| Crystal | Space group | System | Functional | Remark | Result |
|---|---|---|---|---|---|
| H-covered Si(001)-2×1, strained by −3.0% in its plane | - | reaction GeH4(g) + H* → GeH3* + H2(g) (exchange with a surface group; the two bonds swap partners) at a surface Si atom, 2.22 nm² cell | rev-vdW-DF2//r2SCAN+rVV10 | not checked against measurements | precursor-state adsorption energy before reaction (negative = bound) -0.16 eV; energy of the separated products relative to the separated reactants -0.33 eV; ΔE_rxn from the separated reactants to the adsorbed products, prior to desorption -0.38 eV; energy needed to release the adsorbed product into the gas phase 0.05 eV |
| Y/V co-substituted Pca2₁ ZrO₂ (Y on 9.38% of cation sites, V on 9.38% of cation sites) | - | zero stress, one Zr₂₆Y₃V₃O₆₄ special quasirandom structure (SQS) | HSE06 hybrid DFT | the polar phase is strongly distorted | mean static relative permittivity at constant strain 34.0; clamped static relative permittivity along a (long axis) 25.3; strain-clamped static dielectric constant εbb 34.1; static dielectric tensor component ε33 at fixed strain, with 3 along the polar axis c 42.4 |
| addition reaction WO₂Cl₂ + SiH₄ → WO(SiH₃)(OH)Cl₂ in the gas phase | - | - | ωB97X-D3(BJ) | - | net atomic charge of W in the product from Hirshfeld population analysis 0.64 e |
| initially unpassivated aluminum (110) surface with hydrogen adsorbed to an areal density of 4.4 atoms/nm² | - | reaction H(g) → H(surface), surface unit cell of 0.90 nm² | RPBE//r2SCAN+rVV10 | r2SCAN+rVV10 missed its lab check; a rebuilt layer, which a real surface needn't reach | average ΔE of reaction over the coverage range from zero to the present coverage -2.17 eV |
| gas-phase reaction Cu(iPr-amd) → CuH + CH3CH(CH3)NC(CH3)NC(CH3)CH3 | - | iPr-amd: N,N'-diisopropylacetamidinate | rev-vdW-DF2//PBE0-D3(BJ) | not checked against measurements | ΔH_rxn at 298 K 106.3 kJ/mol |
| hydroxylated β-Ga2O3(010), with 5.8 terminal OH and 5.8 bridging OH per nm² | - | reaction O-H* + AlMe2(OiPr) → O-AlMe(OiPr)* + CH4 (first ligand exchange), 1.37 nm² cell | RPBE//r2SCAN+rVV10 | not checked against measurements | precursor-state adsorption energy before reaction (negative = bound) -0.46 eV; energy of the separated products relative to the separated reactants -2.17 eV; reaction energy from separated reactants to separated products, best site found -2.20 eV; ΔE_rxn from the separated reactants to the adsorbed products, prior to desorption -2.02 eV; energy needed to release the adsorbed product into the gas phase -0.15 eV |
| corundum (Al₂O₃) | - | Y on the Al site, lowest formation energy configuration for each q | HSE06 hybrid DFT | not checked against measurements | lowest eigenvalue of the elastic dipole tensor in charge state 0 (positive for lattice expansion) 14.3 eV; middle principal value of the elastic dipole tensor Pij at q = 0 (positive = expands the crystal) 24.8 eV; highest principal component of the elastic dipole tensor, P_max (charge state 0, positive for expansion of the host) 24.8 eV |
| vacuum-separated HfO₂ (001) slab containing 6 cation planes and constructed from the antipolar orthorhombic structure (space group Pbca) | - | indexed with a = 10.0 Å, b = 5.2 Å, c = 5.0 Å, coverage of 5 H₂O per 52 Å² on each surface | LDA on r2SCAN+rVV10 geometries | not checked against measurements; some molecules are loosely bound and turn easily; sensitive to the arrangement of H | abs(E_vac(top face) − E_vac(bottom face)) 0.01 eV |
| quartz (SiO₂) | P3₂21 | C–Ge defect pair (C_{Si}–Ge_{Si}), charge -1, spin 1/2, about C1 symmetry, nucleus: O with 1 Si at 1.60 Å and 1 Ge at 1.81 Å, 1.81 Å from the atom with the most spin | HSE06 hybrid DFT | this charge is never the stable one | p contribution to the site's PAW-sphere spin magnetisation 0.026 electrons |
| gaseous Ga(CF3) | - | name: (trifluoromethyl)gallium | ωB97M-V//ωB97X-D3(BJ) | - | Ga 4p character of the added electron's orbital in the geometry-optimised anion 95 %; r_rms of the extra electron's orbital in the relaxed anion 2.5 angstrom |
| AlN | - | C on the N site, charge +2, spin 1/2, about Cs symmetry, nucleus: N with 1 C at 1.59 Å and 3 Al at 1.81 to 2.01 Å, 1.59 Å from the atom with the most spin | r2SCAN on HSE06 geometries | this charge is never the stable one; the ground state is unsure; in a test radical the isotropic part was over 25% off the all-electron value | isotropic ¹⁴N hfcc 6.88 MHz; ¹⁴N dipolar HFCC A_dip (A∥ = A_iso + 2A_dip) 5.26 MHz |
| decomposition of the IrO adsorbate to Ir and O adatoms on iridium (111) | - | - | r2SCAN+rVV10//rev-vdW-DF2 | this method puts whole depositions too far uphill | reaction energy at infinite separation of the adsorbed species 1.01 eV |
| 5-atom Pt cluster on TiN(111) capped by 1 ML NH occupying the N sites of the following layer | - | lowest-energy 3D or upright configuration | r2SCAN+rVV10 | an idealized termination | closest Pt···Pt contact within the cluster 2.44 angstrom; nearest-neighbor distance to a surface H atom 2.07 angstrom; qB(cluster) -0.22 e; total Hirshfeld spin moment of the cluster 0.0 μ_B; metal–support adhesion energy of the whole cluster, with the free cluster held in its adsorbed shape (positive if bound) 4.69 eV |
| Si₀.₅Ge₀.₅(100) surface with OH bound to the Si atom and H to the Ge atom of each dimer, on alternating sides of the row | - | Hf atom (in C6H18HfN3; bonded to 3 N, and to O of the surface) of the adsorbed product of the step O-H* + Hf(NMe2)4 → O-Hf(NMe2)3* + HNMe2, adsorbed at a surface density of 0.82 × 10¹⁴ per cm² | HSE06 ΔSCF on r2SCAN+rVV10 geometries | not checked against measurements; one random arrangement of the alloy; the product may have lower forms; less sure for a transition metal in a compound | ΔEb(Hf 4f7/2) with respect to Hf with 4 N nearest neighbors in gaseous Hf[N(CH3)2]4 -0.46 eV |
| an extra Li atom in fluorosilicate glass (SiOF) with 7% F | - | charge +1, mean over cells | DD-PBE0 on r2SCAN geometries | not checked against measurements; the glass is a bond-switching model | Em for migration 10 Å away from the lowest-energy site 0.70 eV |
| hydrolytic cleavage of the silicon–germanium bond of the SiGe model compound Si(GeH₃)(OH)₂-GeH₃ by H₃O⁺ in aqueous acid | - | 3 additional explicit water molecules, 1 M etchant, direct pathway without adduct formation | LC-ωPBE-D3(BJ)/SMD//B3LYP-D4 | this method missed its lab check; the change with temperature is unreliable; probably too high, as the hydronium must stay beside the bond; ωB97M-V's barriers for Ge and SiGe are far above those from measured etch rates | log10(k_Eyring/s⁻¹) per bond at 80 °C with 1 mol/L etchant -9.6; log10(k_Eyring/s⁻¹) per bond at 160 °C with 1 mol/L etchant -7.6 |
| a-In–Ga–Zn–O with cation ratio In:Ga:Zn = 1:3:6 | - | Zn atom (bonded to 4 O at 1.96 to 2.03 Å), pristine structure from quench run 3 | HSE06 on r2SCAN geometries | such values missed their lab check; a learned potential made the glass | ⁶⁷Zn NMR quadrupolar coupling parameter C_Q 19.7 MHz |
| P42/nmc-phase Hf₀.₅Zr₀.₅O₂ whose cation sites are 9.38% Ba and whose O sites are 4.69% vacant, the vacancies compensating the dopant | - | zero stress, one Zr₁₅Hf₁₄Ba₃O₆₁ special quasirandom structure (SQS) | r2SCAN+rVV10 | the tetragonal cell is distorted, and is tetragonal only on average | effective coordination number around Ba 7.5; mean bond length around Ba 2.599 angstrom; effective coordination number around Hf 6.6; mean bond length around Hf 2.134 angstrom; effective coordination number around Zr 6.7; mean bond length around Zr 2.156 angstrom |
| SnO2 (P42/mnm) with Ta on 3.12% of the Sn sites (8.6×10²⁰ cm⁻³) | - | periodic array of neutral dopants, at the undoped r2SCAN lattice, no spin-orbit coupling | TASK on r2SCAN geometries | not checked against measurements | number of conduction electrons per impurity atom 1 |
| AlRu | Pm3̄m | vacancy-assisted Si migration, occupying the Al lattice site, associated with a missing Al atom | RPBE on r2SCAN geometries | the same calculation in r2SCAN missed its lab check; a structure wasn't relaxed in its final electronic state; an upper bound; the vacancy wasn't relaxed in its final electronic state | extrinsic diffusion activation energy (fixed vacancy concentration) 2.83 eV |
| H₂ adsorbed on the mixed nickel/silicon-terminated (111) face of NiSi already covered with 5.2 hydrogen atoms per square nanometer | - | 1.16 nm² surface supercell | rev-vdW-DF2 | the search may have missed a lower arrangement of the layer | shortest H–Ni bond length between adsorbate and surface 1.67 angstrom; adsorbate H–H bond length 0.83 angstrom |
| aqueous cleavage of the Ge-O bond of Ge(OH)3-OH by H2O2 (keeping its O-O bond) | - | 3 additional explicit water molecules, 1 M etchant, associative mechanism | PBE0-D3(BJ)/SMD//B3LYP-D4 | this method missed its lab check | Gibbs free energy barrier at 25 °C (largest rise from the reactants or any preceding minimum) 62.6 kJ/mol; log10(k_Eyring/s⁻¹) per bond at 25 °C with 1 mol/L etchant 1.8 |
| H-decorated hcp Ru (10 6̄ 4̄ 1)/(8 6̄ 2̄ 9̄) 70° asymmetric GB | - | lowest configuration found in the search, areal density 1.99 solute atoms/nm² | LAK + Landauer transport | the same calculation in r2SCAN missed its lab check on pure metals' clean boundaries | ΔRA relative to the clean boundary -0.004 fΩ m²; areal resistance 0.762 fΩ m²; average electron reflection coefficient, incident from the (10 6̄ 4̄ 1) grain 51.7 %; average electron reflection coefficient, incident from the (8 6̄ 2̄ 9̄) grain 57.5 %; G/A (Landauer) 0.7170 ×10¹⁵ S/m² |
| isolated neutral Sn–Tl diatomic system | - | lowest electronic state found, unrestricted calculation | scalar-relativistic PBE0 | unlike r2SCAN's | N↑ − N↓ at 0.6 Å separation 3 |
| solid-phase Hf(C₅H₅)₃ | - | molecular solid crystallizing in P63/m, primitive cell containing 2 formula units | PBE0-D4//rev-vdW-DF2 | the same calculation in rev-vdW-DF2 missed its lab check on differences between like compounds | E_sub (no ZPE or thermal corrections) 105.1 kJ/mol; enthalpy of sublimation at 298 K, estimated as the static sublimation energy minus 2RT 100.2 kJ/mol; D4 dispersion contribution to the static sublimation energy 105.5 kJ/mol |
| gas-phase reaction NH3 + Si(CH3)(OSiH3)3 → CH4 + Si(NH2)(OSiH3)3 | - | second reactant: a molecular model of a methyl; surface modeled: a low-k organosilicate | PBE0-D3(BJ)//ωB97X-D3(BJ) | not checked against measurements | heat of reaction ΔH at 298 K -58.7 kJ/mol |
| B–O cleavage of [B(OH)₂F-OSiH₃]⁻(aq) by OH⁻(aq) (borosilicate glass cluster model) | - | microsolvated by 3 additional H2O, c(etchant) = 1 mol/L, dissociative path | B3LYP-D4/C-PCM | this method missed its lab check; continuum solvation is poor at so high a charge | free-energy increase ΔG at 25 °C between the two states identified by ωB97M-V as setting the barrier 72.0 kJ/mol |
| O₂ molecule at an interstitial site in amorphous InGaZnO with an In:Ga:Zn ratio of 2:1:3 | - | adjacent to a void, where the charge 0 state is a triplet O₂ molecule with one O bound to Zn (2.19 Å) and one bound to no metal | r2SCAN meta-GGA | a learned potential made the glass; not checked against measurements, and a related check on crystals missed; one site in one model | (0/2−) charge transition level below the CBM 0.51 eV; (0/−) charge transition level below the CBM 0.68 eV; (−/2−) charge transition level below the CBM 0.34 eV |
| SiH3(NiPr2) adsorbed on β-Si3N4(0001) with 6.0 OH and 6.0 NH per nm² | - | coverage 0.67 per nm², intact | rev-vdW-DF2//r2SCAN+rVV10 | not checked against measurements; the surface is metastable, as it has a lower form | adsorption energy (negative if bound) -0.69 eV |
| tetragonal SrTiO3 | I4/mcm | Cu on Ti's site, charge -2, spin 1/2, about C1 symmetry | DD-PBE0 on HSE06 geometries | some of the distortion may be the host's own | summed spin population Σρ(Cu) 0.75 electrons; summed spin population Σρ(O) 0.22 electrons; summed spin population Σρ(Sr) 0.00 electrons; summed spin population Σρ(Ti) 0.04 electrons |
| reaction of Si(OSiH₃)₃–OH (model compound for SiO₂) with HF and the H₃O⁺ ion that cleaves the Si–O linkage in water | - | microsolvated by 3 additional H2O, c(preassociated etchant) = 1 mol/L, associative path | DLPNO-CCSD(T)/CBS//B3LYP-D4 plus ωB97M-V/SMD solvation | this method missed its lab check | Gibbs free energy barrier at 25 °C (largest rise from the reactants or any preceding minimum) 82.5 kJ/mol; log10(k_Eyring/s⁻¹) per bond at 25 °C with 1 mol/L pre-associated etchant -1.7 |
| bond scission of LiF⁺ in vacuum leading to separated Li⁺ and F | - | - | ωB97M-V//ωB97X-D3(BJ) | not checked against measurements | 0 K dissociation energy 0.27 eV |